## PtHf2S4Se2 (space group P3m1, trigonal), neutral vacant sulfur site (Vac_{S}) (site 4 of 4), 36-site supercell, all Δμ = 0 relative to the elemental phases
optB88-vdW results
remark: doubtful: it includes the strain energy of another functional's geometry
energy of formation: 4.4 eV

## Zr3N2 (space group Immm, orthorhombic)
BEEF-vdW results
DOS within ~0.4 eV of EF: 0.462 states/eV per atom

## GaZn3Ca (space group I4mm, tetragonal), substitutional lithium on the gallium site (Li_{Ga}), substitution level 1/5
DFT-LDA results
DOS within ~0.4 eV of EF: 0.430 states/eV per atom

## Pt3Fe2 (space group Fdd2, orthorhombic), (100)-oriented surface, thickness t = 6.9 Å
r2SCAN meta-GGA results
DOS within ~0.2 eV of EF: 0.701 states/eV per atom
spin polarization near the Fermi level: -61.30 %
maximum site-projected spin moment: 3.426 μB

## ZrScGe4 (space group Amm2, orthorhombic)
PET-MAD-S 1.6 (machine-learned potential) results
ΔHf: -0.6 eV atom⁻¹

## CoPt2Ni3 (space group P3m1), (11-20) surface, 7.9 Å film
r2SCAN meta-GGA results
surface energy: 2.1 J/m²

## CdP2 (space group Pna2_1, orthorhombic), substitutional gold on the cadmium site (Au_{Cd}), 25% Au-doped
HSE06 hybrid DFT results
computed largest gap near EF: 1.576 eV
computed electronic gap between occupied and empty levels: 0.000 eV
experimental value: undoped CdP2 (phase not stated): band gap = 1.93 eV (approximate)

## Co8FeCr3 (space group Cm, monoclinic)
PBEsol+DMFT results
largest lasting magnetic moment of any d shell in the paramagnetic regime: 0.377 μB
largest instantaneous d-shell moment m_inst: 2.042 μB
quasiparticle mass renormalization: 1.490

## tetragonal MoBaO4
HSE06 hybrid DFT results
lattice parameter along the a axis: 5.622 Å
lattice parameter c: 12.78 Å
ρ_calc: 4.887 g/cm3
mean nearest-neighbour distance: 1.928 Å
Ba–neighbour distance averaged over the 8 closest atoms: 2.780 Å
experimental value: a = 5.581, c = 12.819 Å (tetragonal, ball-milled 30 min at 850 rpm, 27 nm crystallites, powder XRD), density = 4.975 g/cm³ (scheelite)

## AuIrV3Nb3 (space group R3, rhombohedral)
r2SCAN+SOC results
ΔHf: -0.3 eV atom⁻¹

## CoCsF3 (space group P6_3/mmc, hexagonal), (11-20)-oriented surface, thickness t = 6.2 Å
HSE06 hybrid DFT results
maximum site-projected spin moment: 2.720 μB

## ordered Cd0.25Hg0.25Zn0.5Te (space group Pmm2, orthorhombic), neutral vacant zinc site (Vac_{Zn}), 32-site supercell, all Δμ = 0 relative to the elemental phases
HSE06 hybrid DFT results
remark: doubtful: it includes the strain energy of another functional's geometry
energy of formation: 3.1 eV